First-principles data

The point defect Sn<sub>As</sub> in cubic InAs (F-43m) (defects of charge -1, ignoring scattering from mobile carriers) was studied in HSE06 (partly with r²SCAN force constants) + T-matrix and Boltzmann transport (remark: the same calculation in r2SCAN missed its lab check on dopants that give free carriers; the defect's scattering is probably a little low), where its phonon thermal conductivity at 300 K and a defect density of 1 × 10¹⁷ cm⁻³ equals 27.2 W/(m K), its phononic thermal conductivity at 300 K with 1 × 10¹⁸ defects per cubic centimeter equals 27.0 W/(m K), its phonon thermal conductivity at 300 K and a defect density of 1 × 10¹⁹ cm⁻³ equals 25.5 W/(m K), its lattice thermal conductivity at 300 K for a defect concentration of 1 × 10²⁰ cm⁻³ equals 19.3 W/(m K) and its κ<sub>L</sub> at 300 K with 1 × 10²¹ defects/cm³ equals 10.7 W/(m K).
Within RPBE//PBE0-D3(BJ), the gas-phase reaction PtCl2(CO)2 → PtCl2(CO) + CO (remark: not checked against measurements) is found to have an enthalpy of reaction at 298 K of 145.6 kJ/mol.
An O atom (bonded to 2 In, 1 Ga and 1 Zn at 1.87 to 2.51 Å) in amorphous In-Ga-Zn-O (In:Ga:Zn = 5:1:3) (defect-free, melt-quenched sample 3) was studied in DFT (r2SCAN) (remark: such values missed their lab check; a learned potential made the glass), where its C_Q(¹⁷O) equals -2.75 MHz and its electric-field-gradient (EFG) asymmetry η equals 0.69.
a single ruthenium adatom on Mo(110) whose surface layer is a quarter Sb was studied in r²SCAN+rVV10 (remark: this method missed its lab check on metal adatoms; the adatom is partly embedded, or the surface buckles under it; the added element's arrangement is assumed), where its adsorption energy referenced to the isolated gas-phase atom (negative if bound) equals -5.203 eV.